DFT results

r2SCAN+D3(BJ) gives gray As (space group R-3m) (+4.5% uniaxial strain along [11-20]) a total energy per atom referenced to zero strain of 12.75 meV/atom and a uniaxial stress (+ tensile, − compressive) of 4.365 GPa.
r2SCAN gives Ni2In3 (space group P-3m1) (-2.4% uniaxial strain along [0001]) (remark: doubtful) a total energy per atom referenced to zero strain of 6.209 meV/atom.
PET-OMat-S (machine-learned potential) gives monoclinic Mg1 O2 Zn1 (space group Cm, No. 8) (biaxially strained by +0.8% in the (001) plane) a total energy per atom referenced to zero strain of 0.902 meV/atom and an average in-plane normal stress (+ tensile, − compressive) of 1.448 GPa.
PET-OMat-S (machine-learned potential) predicts that orthorhombic Cs3 I2 O1 Rb1 (space group Immm, No. 71) (biaxially strained by -1% in the (001) plane) has a total energy per atom referenced to zero strain of 0.643 meV/atom and an average in-plane normal stress (+ tensile, − compressive) of -0.222 GPa.